First-principles data

crystal; space group; observed; method; energy of formation [eV per atom]
half-Heusler MnNiSb; F-43m; -; r²SCAN; -0.38
rhombohedral aluminium arsenite; R-3, No. 148; -; r2SCAN0; -2.34
orthorhombic Cd1 O3 Zn2; Cmc21, No. 36; -; r²SCAN; -1.49
Zr4GaP; P4/mcc; -; r²SCAN; -0.87
rhombohedral Ba2 Ga1 Ni1; R3m, No. 160; -; GGA-PBEsol; -0.25
zinc-blende InSb; F-43m; formation enthalpy = -30.5 kJ/mol (cubic, 298 K); HSE; -0.23
orthorhombic dihafnium nitride; Pnnm, No. 58; -; r²SCAN; -1.35
rhombohedral Dy2 Fe3 Ni1; R-3m, No. 166; -; r²SCAN; -0.10
cubic B6 Co21 Ge2; Fm-3m, No. 225; -; GGA-PBEsol; -0.25
tetragonal As1 Gd2 O5; P4/n, No. 85; -; r²SCAN; -2.90
tetragonal dinickel nitride; P4/mmm, No. 123; -; r2SCAN+rVV10; 0.05
triclinic Ga4 Mg3 O9; P-1, No. 2; -; HSE; -2.19
monoclinic Ga6 Mn5; C2/m, No. 12; -; r²SCAN; -0.18
monoclinic cadmium metagermanate; C2/c, No. 15; -; r²SCAN; -1.64
rhombohedral Cu15 Rh2 Sr2; R-3m, No. 166; -; r²SCAN; -0.04
hexagonal Hg1 In1 Lu1; P63mc, No. 186; -; GGA-PBEsol; -0.46